DFT results

At the DD-r2SCAN level, a Sr-on-Ga substitution (Sr_Ga) in wurtzite GaN (energetically preferred configuration in each charge state) (remark: not checked against measurements) shows a defect relaxation volume in charge state -1 at E_F = E_VBM of 15.6 Å³, a ΔV_rel (q = -1, E_F = E_C) of 9.5 Å³, a dΔE_f/dε for (001) in-plane biaxial strain (positive in tension), q = -1, ε_F = 0 at the VBM of -316 meV/% and a dE^f/dε under [100] uniaxial tension, charge state -1, E_F = E_V of -106 meV/%.
According to DD-r2SCAN, a Si–F defect pair (Si_Hf–F_O) in polar orthorhombic HfO2 in No. 29 (energetically preferred configuration in each charge state) (remark: not checked against measurements) has a defect relaxation volume in charge state +1 at E_F = E_VBM of 4.1 Å³, a ΔV_rel (q = +1, E_F = E_C) of 6.0 Å³, a dΔE_f/dε for (001) in-plane biaxial strain (positive in tension), q = +1, ε_F = 0 at the VBM of -82 meV/% and a dE^f/dε under [100] uniaxial tension, charge state +1, E_F = E_V of -73 meV/%.
According to DD-r2SCAN, an Ir-on-Si substitution (Ir_Si) in quartz (SiO2) in No. 154 (energetically preferred configuration in each charge state) (remark: not checked against measurements) has a relaxation volume in charge state 0 of 35.8 Å³.
At the r²SCAN level, interstitial C in 3C-SiC in F-43m (in its lowest form at each charge) (remark: not checked against measurements) shows a defect relaxation volume in charge state +1 at E_F = E_VBM of 12.1 Å³, a ΔV_rel (q = +1, E_F = E_C) of 11.6 Å³, a (dE_f/dε_∥)_min over orientations, (001) biaxial strain, tension positive, q = +1, E_F = E_VBM of -372 meV/%, a (dE_f/dε_∥)_max over orientations, (001) biaxial strain, tension positive, q = +1, E_F = E_VBM of -110 meV/%, a strain derivative of the defect formation energy for uniaxial stress along [110] (tensile strain positive), charge state +1, E_F at the VBM, minimum over defect orientations of -197 meV/% and a formation energy change per unit tensile strain under [110] uniaxial stress, highest value over orientations, q = +1, E_F at the valence band maximum of -59 meV/%.
At the HSE level, a silicon–nitrogen divacancy (V_Si–V_N) in beta-Si3N4 (energetically preferred configuration in each charge state) (remark: not checked against measurements) shows a defect relaxation volume in charge state -3 at E_F = E_VBM of -1.3 Å³, a ΔV_rel (q = -3, E_F = E_C) of -7.9 Å³, a dΔE_f/dε for (001) in-plane biaxial strain (positive in tension), q = -3, ε_F = 0 at the VBM of 146 meV/%, a strain derivative of the defect formation energy for uniaxial stress along [100] (tensile strain positive), charge state -3, E_F at the VBM, minimum over defect orientations of -46 meV/% and a formation energy change per unit tensile strain under [100] uniaxial stress, highest value over orientations, q = -3, E_F at the valence band maximum of 98 meV/%.
At the HSE level, a Na–Zn defect pair (Na_i–Zn_Si) in c-Si (energetically preferred configuration in each charge state) shows a defect relaxation volume in charge state -1 at E_F = E_VBM of 16.2 Å³, a ΔV_rel (q = -1, E_F = E_C) of 19.1 Å³, a dΔE_f/dε for (001) in-plane biaxial strain (positive in tension), q = -1, ε_F = 0 at the VBM of -125 meV/%, a strain derivative of the defect formation energy for uniaxial stress along [110] (tensile strain positive), charge state -1, E_F at the VBM, minimum over defect orientations of -61 meV/% and a formation energy change per unit tensile strain under [110] uniaxial stress, highest value over orientations, q = -1, E_F at the valence band maximum of -56 meV/%.